{"formula": "aluminium nitride (AlN)", "sg": "P63mc, #186", "case": "ordered alloy with calcium at a site fraction x = 1/8 on the aluminum sublattice, wurtzite structure, neutral Al7CaN8 cell of symmetry Cm, in tension along [0001], other stresses relaxed", "xc": "RPBE", "remark": "not checked against measurements; the cell distorts with no load, and only one orientation of that was followed; earlier instabilities weren't tested", "Δσ_ideal/σ_ideal(pure host) [%]": -31.0}